## amorphous SiO2 surface with an OH density of 4.1 nm⁻², dicarbonyl(methylcyclopentadienyl)(nitrosyl)molybdenum adsorbed on a full inhibitor layer of acetic acid (bound by AcOH + OH* → C2H3O2* + H2O; 3.4 per nm²), less one molecule per cell,, 1.45 nm² supercell
r²SCAN+rVV10 results
remark: one patch of a glass that a learned potential made; the slab has a lower form
d(O_mol···C_inh), shortest: 2.76 Å
height of the precursor Mo atom above the topmost heavy atom of the undisturbed layer: -0.1 Å
net molecular charge in the adsorbed state (Bader partitioning): 0.01 e

## TiN(100) (clean surface), reaction [C6H6O3P]* + Ru(tmm)(CO)3 → [C6H6O3P]Ru(tmm)(CO)2* + CO (Ru(tmm)(CO)3 = tricarbonyl(trimethylenemethane)ruthenium) at a full inhibitor layer of phenylphosphonic acid (bound by PhPO3H2 → PC6H6O3* + ½ H2; 4.5 per nm²), less one molecule per cell,, 1.78 nm² supercell
r²SCAN+rVV10 results
remark: not checked against measurements; a higher saddle may lie on the way
ETS − E(separated reactants): 2.33 eV
activation barrier relative to the adsorbed state: 2.93 eV

## aminated monoclinic HfO2(001), with 3.8 bridging NH2 and 3.8 bridging OH per nm², HfCl4 adsorbed on a full inhibitor layer of butanethiol (bound by BuSH + NH2* → C4H9S* + NH3; 3.8 per nm²), less one molecule per cell,, 1.06 nm² cell
optB88-vdW//r²SCAN+rVV10 results
remark: not checked against measurements; the slab has a lower form
energy change on adsorption of the intact molecule (negative if bound): -2.00 eV

## Cu (110), bare, RuO4 adsorbed, 1.08 nm² supercell
transition-state theory on r²SCAN+rVV10 results
Arrhenius E_des for intact molecular desorption at 250 °C: 4.89 eV
lg(A/s⁻¹) for desorption of the undissociated molecule, T = 250 °C: 17.4
common logarithm of k_des in s⁻¹ for the molecularly adsorbed species leaving intact at 150 °C: -40.9
common logarithm of k_des in s⁻¹ for the molecularly adsorbed species leaving intact at 250 °C: -29.7
common logarithm of k_des in s⁻¹ for the molecularly adsorbed species leaving intact at 350 °C: -22.2
common logarithm of k_des in s⁻¹ for the molecularly adsorbed species leaving intact at 450 °C: -16.8

## W (110), bare, reaction HfCp(NMe2)3 → Hf(C5H5)(NMe2)2* + NMe2* (HfCp(NMe2)3 = (cyclopentadienyl)tris(dimethylamido)hafnium) at a full inhibitor layer of 1-octanethiol (bound by OctSH → C8H17S* + ½ H2; 6.1 per nm²), less one molecule per cell,, 1.48 nm² supercell
optB88-vdW//r²SCAN+rVV10 results
remark: not checked against measurements; from a constrained structure, not a true saddle; the inhibitors move aside, over an unknown barrier
ETS − E(separated reactants): 8.84 eV
activation barrier relative to the adsorbed state: 9.65 eV
transition-state destabilization by the inhibitor (positive if raised), inhibited minus uninhibited surface at their respective best sites: 11.08 eV

## bare Ru(0001), tris(acetylacetonato)rhodium adsorbed on a full inhibitor layer of aniline (bound by aniline → C6H6N* + ½ H2; 1.9 per nm²), 1.57 nm² cell
optB88-vdW//r²SCAN+rVV10 results
remark: not checked against measurements
energy change on adsorption of the intact molecule (negative if bound): -1.17 eV

## bare Mo(110), Mo(CO)6 adsorbed on a full inhibitor layer of diethyl sulfide (bound by Et2S → C2H5S* + C2H5*; 2.6 per nm²), 1.54 nm² cell
r²SCAN+rVV10 results
d(C_mol···H_inh), shortest: 2.74 Å
height of the precursor Mo atom above the topmost heavy atom of the undisturbed layer: 2.3 Å
net molecular charge in the adsorbed state (Bader partitioning): -0.12 e